{"formula": "interstitial H near the interface of pseudomorphic Si on Si0.75Ge0.25(001)", "case": "8.2 Å deep in Si0.75Ge0.25 from interface 1, bonded to 2 Si in the +1 charge state and to 1 Si in the -1 state", "xc": "HISS", "remark": "one site in one model; shallow levels aren't counted", "stable charge with the Fermi level at the VBM of Si0.75Ge0.25 [e]": 1, "stable charge with the Fermi level at the CBM of Si0.75Ge0.25 [e]": -1}
{"formula": "a Ge dangling bond (backed by two Si and one Ge) near the interface of SiO2 on relaxed Si0.75Ge0.25(001)", "case": "0.9 Å into the Si0.75Ge0.25 from interface 1", "xc": "HISS", "remark": "one site in one model; shallow levels aren't counted", "stable charge with the Fermi level at the VBM of Si0.75Ge0.25 [e]": 0.00, "stable charge with the Fermi level at the CBM of Si0.75Ge0.25 [e]": -1}
{"formula": "O vacancy with added H near the interface of HfO2/SiO2 on Si0.75Ge0.25(001) strained to Si", "case": "in amorphous SiO2, 0.1 Å from interface 1, where SiO2 meets the top (001) surface of Si0.75Ge0.25", "xc": "TASK", "remark": "one site in one model; shallow levels aren't counted", "stable charge with the Fermi level at the VBM of Si0.75Ge0.25 [e]": 1, "stable charge with the Fermi level at the CBM of Si0.75Ge0.25 [e]": -1}